Calculated properties

BaSeO<sub>3</sub> (P2<sub>1</sub>/m) by HLE16 → calculated smallest direct gap 4.820 eV
B5N2P2As (I-4m2), -3% uniaxial strain along [001] by GFN1-xTB (tight binding) → calculated smallest direct gap 2.248 eV